Relaxed structures from a DFT study of the aqueous cleavage of the Sn-O bond of SnF3-OSn(OH)3 (a cluster model of SnO2) by acid hydrolysis with H3O⁺; 3 further explicit waters, hydrolysis

They can include metastable forms and fragments. Learned potentials proposed many of the starting structures.

The reactants' complex (3 F, 12 H, 8 O and 2 Sn atoms, charge +1, singlet), relaxed in B3LYP-D4 in a continuum of water:
25
pbc="F F F"
O 0.046 -0.923 -1.586
Sn -0.62 0.812 -0.772
O 0.808 1.712 -2.209
O -1.912 -0.021 0.572
O 0.941 0.629 0.652
Sn 1.529 -0.915 1.932
F 1.589 0.299 3.493
F 3.428 -0.603 1.474
F 1.935 -2.523 3.008
O -2.142 0.851 -2.376
O 1.327 -2.172 0.216
O -0.548 -1.303 2.267
O -0.99 2.733 -0.396
H -0.672 -1.453 -1.969
H 1.548 1.144 -2.487
H -2.603 -0.557 0.149
H -1.891 0.46 -3.233
H -2.513 1.732 -2.569
H 1.433 1.454 0.807
H 0.797 -1.748 -0.569
H 1.19 2.571 -1.955
H -1.19 -0.801 1.614
H -0.852 -1.14 3.177
H 0.946 -3.05 0.391
H -1.584 2.813 0.369

The products' complex (3 F, 12 H, 8 O and 2 Sn atoms, charge +1, singlet), relaxed in B3LYP-D4 in a continuum of water:
25
pbc="F F F"
O -0.709 1.771 0.276
Sn 1.207 1.475 -0.237
O 0.707 0.493 -1.949
O 1.889 -0.255 0.508
O 2.333 2.938 -0.939
Sn -1.616 -2.228 -0.067
F -0.911 -4.072 -0.166
F -3.106 -2.592 -1.314
F -2.717 -2.606 1.531
O -0.063 -1.703 1.283
O -0.342 -1.744 -1.669
O -2.266 -0.211 -0.022
O 1.831 2.382 1.722
H -0.819 2.213 1.135
H 0.215 1.037 -2.586
H 2.515 -0.144 1.244
H 0.739 -1.138 0.962
H -0.356 -1.337 2.136
H 2.376 2.898 -1.91
H 0.35 -2.403 -1.855
H 0.084 -0.779 -1.778
H -2.896 0.041 -0.72
H -1.613 0.581 0.115
H 1.771 3.353 1.782
H 1.397 2.029 2.519
